First-principles data

SCAN predicts that the Sr-Zn compound SrZn2 (space group Cmmm, no. 65) (remark: doubtful: it includes the strain energy of another functional's geometry) has a formation energy of -0.3 eV/atom.